First-principles data

[ωB97M-V with measured sublimation enthalpies] reaction Pt(CH3)2(CO)2(g) + 5/2 O2(g) → Pt(s) + 2 CO2(g) + 2 CO(g) + 2 H2(g) + H2O(g) (remark: this method missed its lab check): ΔH_r at 298 K = -10.58 eV
[ωB97M-V with measured sublimation enthalpies] reaction RuCp2(g) + 45/4 O2(g) → Ru(s) + 10 CO2(g) + 5/2 H2(g) + 5/2 H2O(g) (remark: this method missed its lab check): ΔH_r at 298 K = -48.48 eV
[CCSD(T) with measured sublimation enthalpies] the reaction WBr5(g) + 5/2 H2(g) → W(s) + 5 HBr(g): ΔH_r at 298 K = 0.20 eV
[ωB97M(2) with measured sublimation enthalpies and rev-vdW-DF2's formation energy of the solid] reaction Co(EtCp)2(g) + 2 SiH3CH3(g) → CoSi2(s) + 2 cyclo[C(CHCH3)CHCHCHCH](g) + 2/7 cyclo[C(CCH2)CHCHCHCH](g) + 43/7 H2(g) (remark: the same calculation in ωB97M-V missed its lab check): ΔH_r at 298 K = 3.90 eV
[ωB97M(2) with measured sublimation enthalpies and rev-vdW-DF2's formation energy of the solid] reaction 2 Ni(PF3)4(g) + 3 Al(CH3)3(g) → Ni2Al3(s) + 8 PF3(g) + 9/2 C2H6(g) (remark: the same calculation in ωB97M-V missed its lab check): ΔH_r at 298 K = 2.28 eV
[ωB97M-V with measured sublimation enthalpies] reaction Ir(hfac)(CO)2(g) + 1/4 B2H6(g) → Ir(s) + 1/2 BH2OC(CF3)(CHC(CF3)(O))(g) + 1/2 Hhfac(g) + 2 CO(g), Hhfac: hexafluoroacetylacetone (enol), hfac: hexafluoroacetylacetonate (remark: this method missed its lab check): ΔH_r at 298 K = 0.13 eV
[ωB97M(2) with measured sublimation enthalpies and rev-vdW-DF2's formation energy of the solid] net deposition reaction Ti(C₆H₆)₂ (g) + 3 SiH₂Cl₂ (g) -> TiSi (s) + 2 C₆H₆ (g) + 2 SiHCl₃ (g) + 2 H₂ (g) (remark: the same calculation in ωB97M-V missed its lab check): ΔH_r at 298 K = -1.84 eV
[ωB97M-V with measured sublimation enthalpies and rev-vdW-DF2's formation energy of the solid] reaction 5 MoH2Cp2(g) + 3/2 Si2H6(g) → Mo5Si3(s) + 10 CpH(g) + 9/2 H2(g) (remark: this method missed its lab check): ΔH_r at 298 K = -5.72 eV
[ωB97M(2) with measured sublimation enthalpies and rev-vdW-DF2's formation energy of the solid] net deposition reaction MoCl₄ (g) + 4 SiH₃N(CH₃)₂ (g) -> MoSi₂ (s) + 4 CH₃NCH₂ (g) + 2 SiCl₂ (g) + 8 H₂ (g) (remark: the same calculation in ωB97M-V missed its lab check): ΔH_r at 298 K = 3.45 eV
[ωB97M(2) with measured sublimation enthalpies] reaction Ni(dmap)2(g) + Si2H6(g) → Ni(s) + 2 SiH3OCH(CH2N(CH3)2)(CH3)(g), dmap: 1-dimethylamino-2-propoxide (remark: the same calculation in ωB97M-V missed its lab check): ΔH_r at 298 K = -1.60 eV
[ωB97M-V with measured sublimation enthalpies] reaction 1/2 [RhCl(CO)2]2(g) + 1/6 B2H6(g) → Rh(s) + 1/3 BCl3(g) + 2 CO(g) + 1/2 H2(g) (remark: this method missed its lab check): ΔH_r at 298 K = 0.09 eV
[ωB97M(2) with measured sublimation enthalpies] the reaction Co(tmeda)Cl2(g) + 2 HCOOH(g) → Co(s) + CH3N(CH3)CHCHN(CH3)CH3(g) + 2 CO2(g) + 2 H2(g) + 2 HCl(g), tmeda: tetramethylethylenediamine (remark: the same calculation in ωB97M-V missed its lab check): ΔH_r at 298 K = 2.32 eV
[ωB97M-V with measured sublimation enthalpies and rev-vdW-DF2's formation energy of the solid] reaction 4 Ru(Me-amd)2(CO)2(g) + 3 SiCl4(g) + 10 H2(g) → Ru4Si3(s) + 8 CH3NCCH2(g) + 4 C2H4(g) + 8 CO(g) + 12 HCl(g) + 8 NH3(g), Me-amd: N,N'-dimethylacetamidinate (remark: this method missed its lab check): ΔH_r at 298 K = 19.17 eV